Computed values

When the reactant complex of the gas-phase reaction HfCl4 + Si(OH)(OSiH3)3 → Hf(OH)Cl3 + SiCl(OSiH3)3 (singlet; second reactant: a molecular model of a lone silanol; surface modeled: silica) is calculated with ωB97X-D3(BJ), the entropy difference ΔS vs. free reactants (298 K, 1 bar) is -219.7 J/(mol K), the Hf···O separation in the additional bonding contact between the reactants is 2.34 Å, the MBO(Hf–O) for the additional bond between reactants 1 and 2 is 0.27 and the total Hirshfeld charge of the reactant 1 fragment is -0.25 e. When the product complex for the gas-phase protonolysis reaction Ni(CH2CHCH2)2 + HCl → Ni(CH2CHCH2)Cl + CH3CHCH2 (calculated as a singlet) is calculated with ωB97X-D3(BJ), the entropy difference ΔS vs. free reactants (298 K, 1 bar) is -120.0 J/(mol K) and the total Hirshfeld charge of the reactant 1 fragment is 0.29 e. We ran ωB97X-D3(BJ) on the product complex of the gas-phase silylation Rh(EtCp)(CO)2 + SiH4 → Rh(SiH3)(CO)2 + EtCpH (singlet; EtCpH: 1-ethylcyclopentadiene) and found that its entropy difference ΔS vs. free reactants (298 K, 1 bar) is -160.5 J/(mol K) and its total Hirshfeld charge of the reactant 1 fragment is 0.15 e. When the product complex of the gas-phase ligand exchange MoO2F2 + Al(CH3)2Cl → MoO2ClF + Al(CH3)2F (singlet) is calculated with ωB97X-D3(BJ), the entropy difference ΔS vs. free reactants (298 K, 1 bar) is -179.9 J/(mol K), the O···Al separation in the additional bonding contact between the reactants is 1.96 Å, the MBO(O–Al) for the additional bond between reactants 1 and 2 is 0.48 and the total Hirshfeld charge of the reactant 1 fragment is -0.02 e. We ran ωB97X-D3(BJ) on the product complex for Al(CH3)3 + Si(OH)(OSiH3)3 → Al(CH3)2(OH) + Si(CH3)(OSiH3)3 in the gas phase (singlet; second reactant: a molecular model of a lone silanol; surface modeled: silica) and found that its entropy difference ΔS vs. free reactants (298 K, 1 bar) is -233.8 J/(mol K), its Al···O separation in the additional bonding contact between the reactants is 1.89 Å, its MBO(Al–O) for the additional bond between reactants 1 and 2 is 0.56 and its total Hirshfeld charge of the reactant 1 fragment is 0.07 e. We ran ωB97X-D3(BJ) on the prereaction complex for gas-phase formation of Ta(HCOO)I4 and HI from TaI5 and HCOOH by protonolysis (calculated as a singlet) and found that its entropy difference ΔS vs. free reactants (298 K, 1 bar) is -159.8 J/(mol K) and its total Hirshfeld charge of the reactant 1 fragment is -0.18 e. When the reactant adduct in the vapor-phase ligand-exchange step TaBr5 + AlI3 → TaBr4I + AlBrI2 (calculated as a singlet) is calculated with ωB97X-D3(BJ), the entropy difference ΔS vs. free reactants (298 K, 1 bar) is -169.2 J/(mol K) and the total Hirshfeld charge of the reactant 1 fragment is 0.34 e. We ran ωB97X-D3(BJ) on the product complex of the gas-phase reaction Si(CH3)2(N(CH3)2)2 + SiH(OSiH3)3 → SiH(CH3)2(N(CH3)2) + Si(OSiH3)3(N(CH3)2) (singlet; second reactant: a molecular model of a hydride; surface modeled: silica) and found that its entropy difference ΔS vs. free reactants (298 K, 1 bar) is -185.7 J/(mol K) and its total Hirshfeld charge of the reactant 1 fragment is 0.07 e. We ran ωB97X-D3(BJ) on the pre-reactive complex for the oxidative addition reaction Rh(CH2CHCH2)(CO) + SiH2Cl2 → RhH(CH2CHCH2)(SiHCl2)(CO) in the gas phase (calculated as a singlet) and found that its entropy difference ΔS vs. free reactants (298 K, 1 bar) is -176.0 J/(mol K), its Rh···Cl separation in the additional bonding contact between the reactants is 2.35 Å, its MBO(Rh–Cl) for the additional bond between reactants 1 and 2 is 0.69 and its total Hirshfeld charge of the reactant 1 fragment is 0.34 e. When the product complex of the gas-phase ligand exchange RuF5 + Zn(C2H5)2 → Ru(C2H5)F4 + Zn(C2H5)F (quartet) is calculated with ωB97X-D3(BJ) (ωB97X-V for some structures) (remark: spin-contaminated), the entropy difference ΔS vs. free reactants (298 K, 1 bar) is -147.6 J/(mol K). We ran ωB97X-D3(BJ) on the product complex of the gas-phase protolysis Ti(N(CH3)2)4 + CH3OH → Ti(N(CH3)2)3(CH3O) + HN(CH3)2 (singlet) and found that its entropy difference ΔS vs. free reactants (298 K, 1 bar) is -174.4 J/(mol K) and its total Hirshfeld charge of the reactant 1 fragment is 0.10 e. When the pre-reaction complex of the gas-phase protolysis MoCl4 + CH3CH(CH3)OH → Mo(CH3CH(CH3)O)Cl3 + HCl (spin triplet) is calculated with ωB97X-D3(BJ), the entropy difference ΔS vs. free reactants (298 K, 1 bar) is -159.5 J/(mol K), the total Hirshfeld charge of the reactant 1 fragment is -0.20 e and the net spin population on the first reactant fragment is 1.96. We ran ωB97X-D3(BJ) on the reactant complex of the gas-phase addition MoOCl4 + N2H4 → Mo(NH2NH)(OH)Cl4 (singlet) and found that its entropy difference ΔS vs. free reactants (298 K, 1 bar) is -152.6 J/(mol K) and its total Hirshfeld charge of the reactant 1 fragment is -0.14 e. We ran ωB97X-D3(BJ) on the reactant complex of the gas-phase oxidative addition PtCl2(CO) + N2H4 → Pt(NH2)2Cl2(CO) (singlet) and found that its entropy difference ΔS vs. free reactants (298 K, 1 bar) is -164.5 J/(mol K) and its total Hirshfeld charge of the reactant 1 fragment is -0.28 e. When the reactant complex of the gas-phase reaction Al(CH3CH(CH3)O)(CH3)2 + Si(NH2)4 → Al(CH3CH(CH3)O)(CH3)(NH2) + Si(CH3)(NH2)3 (singlet; second reactant: a molecular model of an amino group; surface modeled: silicon nitride) is calculated with ωB97X-D3(BJ), the entropy difference ΔS vs. free reactants (298 K, 1 bar) is -203.4 J/(mol K) and the total Hirshfeld charge of the reactant 1 fragment is -0.25 e. We ran ωB97X-D3(BJ) on the product complex of the gas-phase reaction HN(CH3)2 + Si(OH)3(Si(OH)3) → SiH(OH)3 + Si(OH)3(N(CH3)2) (singlet; second reactant: a molecular model of an oxygen vacancy, which is an Si-Si bond; surface modeled: silica) and found that its entropy difference ΔS vs. free reactants (298 K, 1 bar) is -178.6 J/(mol K) and its total Hirshfeld charge of the reactant 1 fragment is -0.14 e.